Q: What does TASK on r2SCAN geometries give for heavily beryllium-doped 4H-SiC (P6_3mc) with 1.56% carbon-site substitution (7.6×10²⁰ cm⁻³) (periodic neutral impurity centers of 3m symmetry, pseudo-cubic site with a first shell of 4 Si, pristine r2SCAN lattice vectors, non-SOC calculation) (remark: not checked against measurements; another form is close in energy, and other methods may prefer it; the valence band edge is ill-defined)?
A: The computed average position of the spin-majority impurity-derived gap band with respect to the valence band top is 0.50 eV, the computed minimum energy E_min of the impurity-derived majority-spin gap states (vs. VBM) is 0.17 eV, the computed top of the spin-up (majority) in-gap impurity band, referenced to the valence band top is 0.75 eV, the proportion of majority-spin in-gap impurity band states occupied by electrons is 100 %, the in-gap IB weight on Be (majority spin, ↑) is 24 % and the projection of the spin-up (majority) in-gap impurity band onto the atoms adjacent to Be is 25 %.

Task: estimate the DFT-r2SCAN result for a Ga atom (with a share of the trapped electrons; neighbours O at 1.90, 1.90 and 2.05 Å; nearest metal Ga at 2.55 Å; 1.69 Å from the defect) at an O vacancy (charge 0; the missing O was bonded to 3 Ga; nearest metals Ga at 1.5 Å, Ga at 1.7 Å, Ga at 2.9 Å, Ga at 3.0 Å and Zn at 3.5 Å) in amorphous Ga-Zn mixed oxide with a molar Ga-to-Zn ratio of 5:1 (remark: such values missed their lab check; a learned potential made the glass).
Answer: ⁷¹Ga quadrupolar coupling constant C_Q 25.5 MHz and quadrupolar asymmetry parameter η_Q 0.84

Task: estimate the PBEsol ΔSCF on r2SCAN+rVV10 geometries result for a surface O atom (bonded to 3 Y, and to Hf of the adsorbate; 0.3 Å below the adsorbate-free surface's top heavy atom; one of 3 alike) beside reacted HfCl4 (split into Cl3Hf (on O and Y) and Cl (on Y)) on bare (111) surface of cubic bixbyite Y₂O₃ (coverage 0.52 × 10¹⁴ cm⁻²) (remark: its lab check passed, but had no case like this; other products may be lower).
Answer: O 1s binding energy (referenced to the vacuum level of the adsorbate-free surface, calibrated to one measured line) 534.52 eV and O 1s binding energy shift relative to the substrate peak 0.48 eV

Q: What does HSE06-D3(BJ)//r2SCAN+rVV10 give for the reaction O-H* + Ta(NtBu)(NEt2)3 → O-Ta(NtBu)(NEt2)2* + HNEt2 (first ligand exchange) on amorphous Ta₂O₅ surface bearing 4.7 OH groups per nm² (1.27 nm² supercell) (remark: not checked against measurements; one patch of a glass that a learned potential made)?
A: The adsorption energy before reaction (negative if bound) is -1.88 eV, the reaction energy after desorption of the gaseous product, relative to the separated reactants is -2.16 eV, the reaction energy at the most stable site found, from separated reactants to separated products is -2.39 eV, the ΔE_rxn from the separated reactants to the adsorbed products, prior to desorption is -2.86 eV and the E_des of the gaseous product is 0.69 eV.

Q: What does r2SCAN+rVV10 on rescaled r2SCAN geometries give for bromine trapped by the tungsten vacancy in hexagonal WC (P-6m2, no. 187) (Br coordination: 6 C + 2 W) (remark: not checked against measurements; the small cell strains the interstitial, raising its energy)?
A: The binding energy of interstitial bromine to the vacancy excluding ZPE (positive for attraction) is 7.95 eV and the vacancy trap binding energy for the bromine interstitial (attraction positive, r2SCAN ZPVE included) is 7.99 eV.

Task: estimate the rev-vdW-DF2 result for the reaction CH3CH2I* → C2H5* + I* on Ru(0001) precovered with 4.9 C2H5 per nm² (1.02 nm² cell) (remark: not checked against measurements; the layer has a lower arrangement that the search missed; the search may have missed a lower arrangement of the layer).
Answer: energy of reaction with all species adsorbed separately -1.54 eV

Q: What does DFT-r2SCAN give for Ru on Cu sites at the (211) twin boundary in θ-CuAl₂ (Cu substitutional site, 0.7 Å off the boundary plane, 1 solute/0.74 nm²) (remark: not checked against measurements)?
A: The solute segregation energy, referenced to a substitutional site in bulk CuAl₂ (negative values favour segregation) is 0.17 eV.

Task: estimate the DFT-PBEsol result for boundary diffusion of the substitutional-P/Al-site-vacancy pair along the Σ3 (111) symmetric tilt boundary with [1-10] tilt axis in CsCl-type IrAl (remark: not checked against measurements).
Answer: ΔE_m ([1-10]) 1.93 eV, ΔE_m ([11-2]) 1.93 eV, minimum migration barrier over directions, relative to the bulk value -0.63 eV and migration barrier in the easiest direction minus the bulk's, plus the segregation energy -1.13 eV

Q: What does RPBE give for Mg segregated to the coincidence interface between Cu(111) and W(110) (Γ = 1/1.11 atoms/nm², 10:8 interface supercell, twisted by 5.3°, W lattice strained -0.3% and -2.3%) (remark: the same calculation in r2SCAN missed its lab check; an idealized interface, with no sites tried inside the W; the conductor would break within itself first)?
A: The change in ideal work of separation per segregant atom, Rice-Wang thermodynamic model, segregant on the W fracture surface (negative if embrittling) is -0.16 eV.

Task: estimate the PBEsol ΔSCF on r2SCAN+rVV10 geometries result for a Cl atom (bonded to 3 Rh of the surface) of the adsorbed product of the step TaCl5 → TaCl4* + Cl* on clean Rh(111) (coverage 1.01 × 10¹⁴ cm⁻²) (remark: its lab check passed, but had no case like this; the product may have lower forms).
Answer: E_B(Cl 2p3/2) (E_F = 0, calibrated to one experimental line) 198.66 eV

Task: estimate the DFT-r2SCAN result for the Be_Ga–Mn_Ga pair in hexagonal GaN (charge +1, Cs symmetry, local vibrational mode: the highest of 3 found about its light atoms, in a phonon gap) (remark: its lab check passed, but had no case like this).
Answer: isotopic shift in harmonic frequency on replacing ¹⁴N with ¹⁵N at a site 1.74 Å from the defect's Be -4.7 cm^-1

Q: What does binary-encounter-Bethe (BEB) theory on G0W0 levels//ωB97X-D3(BJ) give for gaseous Ge(tBu)Cl3 (name: (tert-butyl)trichlorogermane) (remark: not checked against measurements)?
A: The 100 eV total electron ionisation (EI) cross-section is 23.6 Å², the 200 eV total electron ionisation (EI) cross-section is 18.2 Å², the 500 eV total electron ionisation (EI) cross-section is 10.4 Å² and the 1000 eV total electron ionisation (EI) cross-section is 6.26 Å².

Q: What does DLPNO-CCSD(T)/CBS//B3LYP-D4 plus ωB97M-V/SMD solvation give for Si-N bond breaking by acid hydrolysis (H₃O⁺ in water, Si3N4 cluster model Si(OH)₃-NHSiH₃) (1 extra explicit H2O, 1 M etchant, associative mechanism) (remark: this method missed its lab check; with so few waters the separated reactants lie too high, so the etchant seems too reactive)?
A: The free energy of the pre-reaction complex with respect to the isolated reactants at 25 °C is 6.8 kJ/mol, the ΔG‡(TS1) vs. separated reactants (Si–O formation, 25 °C) is 14.8 kJ/mol, the ΔG(INT) vs. separated reactants (adduct, 25 °C) is 7.6 kJ/mol, the G_rel of transition state 2 (H transfer and Si–N bond rupture, 25 °C, zero at the isolated reactants) is 26.6 kJ/mol and the Gibbs free energy change from the separated reactants to the product complex at 25 °C is -54.3 kJ/mol.

Q: What does PBEsol ΔSCF on r2SCAN+rVV10 geometries give for an O atom (in ClOV; bonded to V; accepting an H bond from O) of the adsorbed product of the step O-VOCl2* + H → O-VOCl* + HCl (earlier: VOCl3 binds at O-H and loses Cl as HCl) on α-cristobalite SiO2(101) with 4.9 single silanols per nm² (coverage 0.61 per nm²) (remark: its lab check passed, but had no case like this; the product may have lower forms)?
A: The O 1s binding energy (referenced to the vacuum level of the adsorbate-free surface, calibrated to one measured line) is 536.88 eV and the O 1s binding energy shift relative to the substrate peak is -1.06 eV.

Q: What does DFT-HSE06 give for Nb on W's site beside C on S's site in free-standing monolayer 2H-WS2 (remark: such values missed their lab check)?
A: The (1+/0) donor level above the valence band is -0.08 eV, the donor ionization energy (1+/0) is 2.45 eV, the (+1/0) charge transition level relative to the vacuum level is -6.20 eV, the acceptor ionization energy (0/1−) is 0.82 eV, the (0/1−) acceptor level below the conduction band is 1.54 eV and the (0/-1) charge transition level relative to the vacuum level is -5.29 eV.

Q: What does RPBE//rev-vdW-DF2 give for IrCl(CO)₃* → Ir(CO)₃* + Cl* on Ir(111) with 6.8 × 10¹⁴ Cl atoms/cm² present beforehand (supercell area of 1.03 nm²) (remark: the barrier may be too high, as the path starts above the reactants' lowest state; the saddle has no imaginary mode on a rigid slab)?
A: The E_TS relative to the gas-phase reactant is 1.37 eV and the ΔΔE_TS (covered − clean, each vs. gas phase) is 2.82 eV.